Zn2C (P6_3/mmc) / hybrid DFT (HSE06) / formation energy 1.01 eV per atom
CrCu5 (Cmmm) / DFT (r2SCAN) (remark: not the ground state) / formation energy 0.11 eV per atom
CaThI2Br4 (C2) / rVV10 / formation energy -2.00 eV per atom
AgAl5 (P-62m) / hybrid DFT (HSE06) / formation energy 0.08 eV per atom
VW3 (Immm) / MACE-MPA-0 (machine-learned potential) / formation energy -0.09 eV per atom
BaBeGeO4 (Cm) / DFT-PBEsol / formation energy -2.47 eV per atom
KScHf2O6 (Imm2) / hybrid DFT (HSE06) / formation energy -3.27 eV per atom
FrAlTe2 (P6_3/mmc) / hybrid DFT (HSE06) / formation energy -0.70 eV per atom
Sc3Bi2AgSe8 (R3m) / DFT-PBEsol / formation energy -1.02 eV per atom
Sr2InTaO6 (Fm-3m) / hybrid DFT (HSE06) / formation energy -2.73 eV per atom
MgHgSe2 (P3m1) / DFT-PBEsol / formation energy -0.70 eV per atom
Hg3Zn2Te5 (I-4m2) / r2SCAN+D3(BJ) / formation energy -0.30 eV per atom
MgPb3SeTe3 (R3m) / PET-MAD-S 1.6 (machine-learned potential) / formation energy -0.57 eV per atom
Au5Ag (P4/mmm) / hybrid DFT (HSE06) (remark: doubtful: it includes the strain energy of another functional's geometry) / formation energy -0.01 eV per atom
HfPdGe (P-6m2) / SCAN+rVV10 / formation energy -0.86 eV per atom
PdNiCuGa (I-4m2) / DFT (LDA) / formation energy -0.39 eV per atom
wurtzite BeTe / DFT-PBEsol / formation energy -0.35 eV per atom
Ta2Nb4Mo3W3 (I4/mmm) / vdW-DF3-opt2 / formation energy -0.11 eV per atom
Mg2TeSe (P4/mmm), 1 + 1 superlattice / PET-OMAD-S+D3(BJ) (machine-learned potential) / formation energy -1.02 eV per atom
YPt2NiB (P4/mmm) / PET-OMat-S (machine-learned potential) / formation energy -0.66 eV per atom
KCs2P (Fm-3m) / PET-OMat-S+D3(BJ) (machine-learned potential) / formation energy -0.11 eV per atom
SrZnSn (P6_3/mmc) / hybrid DFT (HSE06) (remark: doubtful: it includes the strain energy of another functional's geometry) / formation energy -0.57 eV per atom
SnPt2S6 (C2/m) / DFT (r2SCAN) (remark: doubtful: it includes the strain energy of another functional's geometry) / formation energy -0.51 eV per atom
Ti2V (Cmcm) / DFT-PBEsol / formation energy 0.11 eV per atom